Task: estimate the SevenNet-l3i5 (machine-learned potential) result for vanadium disulfide (space group #164) (remark: doubtful: it includes the strain energy of another functional's geometry).
Answer: formation energy -0.82 eV per atom

Task: estimate the PBEsol result for a (110) slab of CuZn intermetallic (thickness ≈ 8 Å).
Answer: density of states within about 0.2 eV of the Fermi level 0.366 states/eV per atom

Task: estimate the vdW-DF result for a (100) slab of TaVP2 (tantalum vanadium phosphide) (space group #44) (9.7 Å thin film).
Answer: calculated band gap 0.00 eV

Task: estimate the PBE result for a (11-20) slab of TiNbAlC (titanium niobium aluminum carbide) (space group #164) (6.1 Å thin film).
Answer: density of states within about 0.2 eV of the Fermi level 0.704 states/eV per atom

Task: estimate the PBEsol result for SnPI (space group #8).
Answer: formation energy -0.08 eV per atom

Q: What does PBE give for In substituting for Pb in Ca2Au2Pb (space group P4/mbm) (1 in 6)?
A: The density of states within about 0.4 eV of the Fermi level is 0.423 states/eV per atom.

Task: estimate the PBE result for NbTiGe2Si2 (space group #5).
Answer: volume 15.4 Å³ per atom

Q: What does PW91 give for Co2PtNi9 intermetallic (space group #164)?
A: The density of states within about 0.4 eV of the Fermi level is 1.421 states/eV per atom, the spin polarisation near the Fermi level is -67.25 % and the largest spin moment on one atom is 1.857 μB.